Computed values

La3Rh3Ga (Cmcm) / r2SCAN meta-GGA / shortest Rh–Ga distance 2.55 angstrom / shortest La–Rh distance 2.91 angstrom
Sc₆Ir₂O (P2₁/c, no. 14) / r2SCAN meta-GGA / shortest Sc–O distance 2.19 angstrom / shortest Sc–Ir distance 2.60 angstrom
LaScGa (Pnma) / r2SCAN meta-GGA / shortest Sc–Ga distance 2.84 angstrom / shortest La–Ga distance 3.23 angstrom
C₃₂H₃₂ClN₄O₄Ru₂ (I4̄, no. 82) / r²SCAN+rVV10 / shortest N–H distance 1.01 angstrom / shortest H–C distance 1.08 angstrom / shortest C–O distance 1.28 angstrom / closest C–C contact distance 1.39 angstrom / shortest N–Ru distance 2.04 angstrom / shortest Ru–Cl distance 2.54 angstrom
K₂MgHf₂Se₆ (C2/m, no. 12) / r²SCAN+rVV10 / shortest Hf–Se distance 2.67 angstrom / shortest Mg–Se distance 2.74 angstrom / shortest K–Se distance 3.24 angstrom
LaAu6In2 (Immm) / r2SCAN meta-GGA / closest Au–Au contact distance 2.70 angstrom / shortest Au–In distance 2.79 angstrom / shortest La–Au distance 3.16 angstrom
Cu2SiSe4 (I-42m) / r2SCAN meta-GGA / shortest Si–Se distance 2.29 angstrom / shortest Cu–Se distance 2.37 angstrom
KNa₂HgF₈ (P2/m, no. 10) / r2SCAN meta-GGA / closest F–F contact distance 1.96 angstrom / shortest Hg–F distance 2.08 angstrom / shortest Na–F distance 2.28 angstrom / shortest K–F distance 2.66 angstrom
BaRuO₄F (P1̄, no. 2) / r2SCAN meta-GGA / shortest Ru–O distance 1.71 angstrom / shortest Ba–F distance 2.53 angstrom
FrCaPS₄ (P2₁/m, no. 11) / r²SCAN+rVV10 / shortest P–S distance 2.03 angstrom / shortest Ca–S distance 2.82 angstrom / shortest Fr–S distance 3.48 angstrom
BaRh2IrGa4 (R-3m) / r2SCAN meta-GGA / shortest Ir–Ga distance 2.56 angstrom / shortest Rh–Ga distance 2.56 angstrom / shortest Ba–Ga distance 3.36 angstrom
SmTb(PO₄)₂ (I4̄m2, no. 119) / r2SCAN meta-GGA / shortest P–O distance 1.54 angstrom / shortest Tb–O distance 2.34 angstrom / shortest Sm–O distance 2.36 angstrom